DFT results

## LiRuO3 in Pnma, (001) surface, 10.0 Å film
DFT-PBEsol results
density of states within about 0.2 eV of the Fermi level: 0.476 states/eV per atom

## MgLaSc2Pd4 in R-3m, Ta substituting for Sc, 1 in 8
r²SCAN+SOC results
remark: doubtful: it includes the strain energy of another functional's geometry
substitution energy: 1.88 eV

## ordered Mg0.25Zn0.75Se in P-43m, no. 215, neutral zinc vacancy (V_Zn), 32-atom simulation cell
DFT-PBEsol results
remark: doubtful: the moment doesn't fit the electron count, so bands are partly filled on this k-mesh
net spin moment of the cell: 0.889 μB
largest spin moment on one atom: 0.100 μB

## SrZnSb2(100) surface in I4/mmm, no. 139, t_film = 10.9 Å
DFT-r2SCAN results
work function: 3.99 eV

## Nb3Ru in Fm-3m, no. 225
DFT-HSE06 results
density of states within about 0.4 eV of the Fermi level: 0.538 states/eV per atom

## Ni6Cu3Sn2Sb(10-10) surface in P-3m1, no. 164, t_film = 10.8 Å
DFT-PBEsol results
surface energy: 1.55 J/m²

## Pd5SnSe in P4/mmm, no. 123, neutral palladium vacancy (V_Pd) (12-fold site), pure-element reservoirs, 28-atom supercell
mBEEF results
remark: doubtful: it includes the strain energy of another functional's geometry
formation energy: 0.99 eV

## Cs2Li2HfSe4 in C222, no. 21, substitutional strontium on the cesium site (Sr_Cs), site fraction 1/8
HISS results
computed widest gap near the Fermi level: 3.244 eV
net spin moment of the cell: 1 μB
largest spin moment on one atom: 0.166 μB

## K2CdGeO4(100) surface in I-4, no. 82, t_film = 11.8 Å
DFT-PBEsol results
surface energy: 0.46 J/m²

## Ni5In3 in Cmmm, no. 65
DFT-r2SCAN results
remark: doubtful: the average over energy may be far from the value at the Fermi level itself, and can even change the other way
density of states within about 0.4 eV of the Fermi level: 0.555 states/eV per atom

## Ti10B3C3Si4 in P2/m
DFT-HSE06 results
density of states within about 0.4 eV of the Fermi level: 0.237 states/eV per atom

## LaNiAl in P2_1/c, no. 14
DFT-HSE06 results
density of states within about 0.4 eV of the Fermi level: 0.389 states/eV per atom

## La2Pt2SbP in P3m1, no. 156, neutral antimony vacancy (V_Sb), 24-atom simulation cell
DFT-HSE06 results
density of states within about 0.4 eV of the Fermi level: 0.380 states/eV per atom

## Au6CuAl2 in Fmmm, (001) surface, 12.4 Å film
vdW-DF2 results
remark: doubtful
density of states within about 0.2 eV of the Fermi level: 0.322 states/eV per atom

## Y2SiSe in P4/mmm, no. 123, neutral yttrium vacancy (V_Y) (next to 4 Se and 2 Si), 32-atom simulation cell
TM results
density of states within about 0.4 eV of the Fermi level: 0.374 states/eV per atom

## Ge2SiC in Pm, no. 6, neutral carbon self-interstitial (C_i), pure-element reservoirs, 24-atom supercell
PET-OMAD-S (machine-learned potential) results
formation energy: 2.80 eV

## La3RhAg2In3 in P31m, no. 157, neutral lanthanum vacancy (V_La), 27-atom simulation cell
HSE03 results
density of states within about 0.4 eV of the Fermi level: 0.731 states/eV per atom

## Sc8CS4 in R-3m
DFT-r2SCAN results
density of states within about 0.4 eV of the Fermi level: 0.540 states/eV per atom

## HfZrNbS6 in P312, no. 149, two-dimensional crystal, 1L nanosheet
r²SCAN+D3(BJ) results
work function: 5.46 eV

## Mg2Ti3AlS8 in R-3m, no. 166, neutral titanium vacancy (V_Ti), 28-atom simulation cell
DFT-r2SCAN results
density of states within about 0.4 eV of the Fermi level: 0.274 states/eV per atom
spin polarisation near the Fermi level: 62.37 %
net spin moment of the cell: 1.998 μB
largest spin moment on one atom: 0.602 μB

## La3CoAl3Sn2 in P31m, no. 157, neutral cobalt-on-lanthanum antisite (Co_La), 27-atom simulation cell
DFT-r2SCAN results
remark: doubtful
largest shift of a host atom: 0.225 Å

## ThIrAl in P31m, no. 157, substitutional iron on the iridium site (Fe_Ir) (next to 3 Al and 6 Th), site fraction 1/9
DFT-HSE06 results
density of states within about 0.4 eV of the Fermi level: 0.508 states/eV per atom

## GaAlAsSb(010) surface in Pmc2_1, no. 26, t_film = 14.4 Å
HSE12s results
computed smallest direct gap: 0.946 eV

## hafnium(III) iodide in P-31m, no. 162, neutral hafnium vacancy (V_Hf), 24-atom simulation cell
rVV10 results
computed widest gap near the Fermi level: 0.784 eV
computed gap between filled and empty levels: 0.784 eV